{"formula": "hexagonal rhenium", "sg": "No. 194", "case": "single Re vacancy at the (0001) deformation fault (I2)", "xc": "RPBE on r²SCAN geometries", "remark": "not checked against measurements; the reference site may not be converged", "segregation energy at the site closest to the fault plane (negative = bound) [eV]": -0.018, "E_seg at the most stable site near the fault, negative for binding [eV]": -0.038}
{"formula": "S substituting for one Si atom at a depth of 1.5 Å in Si-terminated IrSi(011)", "case": "axes b < a < c, S relaxes off the site", "xc": "RPBE on rescaled rev-vdW-DF2 geometries", "remark": "the same calculation in rev-vdW-DF2 missed its lab check on pure metals; reference state: a whole plane shifted sideways, so it may depend on the slab's size", "solute segregation energy (zero at the corresponding site 4.5 Å deep, negative where this site is more stable) [eV]": -0.47}
{"formula": "Ru", "sg": "P63/mmc", "case": "Pb on Ru's site at the top of the slip by 1/3[-12-10] on (10-10)", "xc": "r2SCAN", "remark": "not checked against measurements", "segregation energy at the site closest to the fault plane (negative = bound) [eV]": -0.951}
{"formula": "hexagonal titanium", "sg": "No. 194", "case": "C_i at the I2 fault lying in the (0001) plane", "xc": "r2SCAN", "remark": "not checked against measurements; may be too low, as whole planes slid", "segregation energy at the lowest-energy site in the fault (negative = bound) [eV]": -0.194}